First-principles data

crystal; system; functional; remark; quadrupole interaction constant C_Q of the ⁷¹Ga nucleus [MHz]; electric-field-gradient (EFG) asymmetry η
glassy InGaZnO4; "Ga atom (bonded to 4 O; 3.05 Å from the defect) at an O vacancy (charge 0; the missing O was bonded to 1 In, 1 Ga and 1 Zn; nearest metals Zn at 1.7 Å, Ga at 1.7 Å, In at 2.5 Å, Ga at 2.6 Å and In at 2.9 Å)"; r²SCAN; "such values missed their lab check; a learned potential made the glass; includes a lasting rearrangement of the glass"; 24.0; 0.47